formula & space group & case & functional & remark & E_surf [J/m²] \\
\hline
Mg6 Si5 Sr3 & P6_3/m & (20-23) facet & r2SCAN & perhaps lowered by a distortion & 0.86 \\
Be4 Se3 Te1 & I-42m & (110) facet & r²SCAN+rVV10 & - & 0.65 \\